Calculated properties

crystal, space group, case, functional, remark, result, measured
ordered YSc0.75In0.25N2, #160, -, HSE06, -, computed widest gap near the Fermi level 1.270 eV; computed gap between filled and empty levels 1.270 eV, -
AcScO3, #74, "neutral missing O atom (V_{O}) (4-fold site), 30-atom cell", r²SCANh, -, computed widest gap near the Fermi level 3.115 eV; computed gap between filled and empty levels 2.038 eV, -
La2W2O9, P-1, "Sn substituting for W (6-fold site), 1 in 4", HSE06, -, computed widest gap near the Fermi level 2.313 eV; computed gap between filled and empty levels 2.313 eV; net spin moment of the cell 2 μB; largest spin moment on one atom 0.710 μB, -
YFBr2, -, "neutral missing F atom (V_{F}) in a sheet, 36-atom cell", AM05, -, computed widest gap near the Fermi level 3.233 eV; computed gap between filled and empty levels 0.253 eV, -
Ba2ScBiO6, #148, "N incorporated on the O sublattice (N_{O}), 1 in 18", HISS, doubtful, computed widest gap near the Fermi level 2.631 eV, -
potassium tantalum oxide, #15, "Ba incorporated on the K sublattice (Ba_{K}), 1 in 8", HSE06, -, computed widest gap near the Fermi level 3.584 eV; computed gap between filled and empty levels 1.535 eV; net spin moment of the cell 1 μB; largest spin moment on one atom 0.216 μB, "undoped KTaO3 (perovskite, Pm-3m): band gap 3.5 eV (approximate)"
ordered Hg0.25Zn0.75S0.25Te0.75, #38, "neutral missing Te atom (V_{Te}) (next to 4 Zn), 32-atom cell", evGW0@r²SCAN, -, computed widest gap near the Fermi level 0.987 eV; computed gap between filled and empty levels 0.987 eV, -
ordered Mg0.375Cd0.375Zn0.25Se, #81, "neutral missing Se atom (V_{Se}) (next to 2 Cd, 1 Mg and 1 Zn), 32-atom cell", HSE06, -, computed widest gap near the Fermi level 2.267 eV; computed gap between filled and empty levels 2.267 eV, -
Sc2In3GaN6, #8, -, HSE06, -, computed widest gap near the Fermi level 2.152 eV; computed gap between filled and empty levels 2.152 eV, -
Li5AlS4, #11, "Ge incorporated on the Al sublattice (Ge_{Al}), 1 in 4", DD-RSH-CAM, -, computed widest gap near the Fermi level 2.314 eV; computed gap between filled and empty levels 1.616 eV; net spin moment of the cell 1 μB; largest spin moment on one atom 0.195 μB, -
Fr2AgSbCl6, #225, "neutral H interstitial (H_{i}), 30-atom cell", HSE06, -, computed widest gap near the Fermi level 2.328 eV; computed gap between filled and empty levels 2.328 eV; net spin moment of the cell 1 μB, -
lead dichloride, #225, -, r²SCAN+rVV10, -, computed widest gap near the Fermi level 3.749 eV; computed gap between filled and empty levels 3.749 eV, "PbCl2 (orthorhombic, Pnma): band gap 4.86 eV (5 K, from n=1 and n=2 excitons, assumed hydrogenic, exciton series)"
rhombohedral barium titanium oxide, #160, -, HSEsol, -, computed widest gap near the Fermi level 3.859 eV; computed gap between filled and empty levels 3.859 eV, BaTiO3 (tetragonal perovskite): band gap 3.2 eV (approximate value)
majindeite (Mg2Mo3O8), -, "Cd incorporated on the Mg sublattice (Cd_{Mg}) (6-fold site), 1 in 4", mTASK, doubtful: a label or description may not fit the structure that was computed, computed widest gap near the Fermi level 1.173 eV; computed gap between filled and empty levels 1.173 eV, -
Si6C5Ge, #21, "neutral Si on the Ge site (Si_{Ge}), 48-atom cell", GW (G0W0@HSE06), -, computed widest gap near the Fermi level 1.108 eV; computed gap between filled and empty levels 1.108 eV, -
wurtzite silicon carbide, -, "Ir incorporated on the Si sublattice (Ir_{Si}), 2.78% Ir", LMBJ, doubtful, computed widest gap near the Fermi level 1.301 eV, "undoped SiC (2H, P63mc): band gap 3.3 eV (298 K, indirect, approximate)"